Simulation summary

compound  case  functional  remark  result
Ga replacing Al near the interface of an amorphous Al₂O₃ layer on amorphous InGa₃Zn₂O₈  0.3 Å from interface 2 in a-Al₂O₃, coordinated by 4 O  TASK  one site in one model; one charge is only metastable; the glass itself may hold the carrier; involves a charge at which the stack's own anions bond to each other; the same calculation in HSE06 missed its lab check  E(+2/+1) − EV, with EV of amorphous InGa₃Zn₂O₈ 0.00 eV; E(+2/0) − EV, with EV of amorphous InGa₃Zn₂O₈ -0.07 eV
Sn on Ga's site with added H near the interface of amorphous HfO2 on amorphous InGa3Zn2O8  1.2 Å into the amorphous InGa3Zn2O8 from interface 1  HISS  one site in one model; a metastable level in HSE06; the glass itself may hold the carrier; includes a wider rearrangement of the stack; its depth differs with its charge; the same calculation in HSE06 missed its lab check  E(+1/0) − EV, with EV of amorphous InGa₃Zn₂O₈ 3.06 eV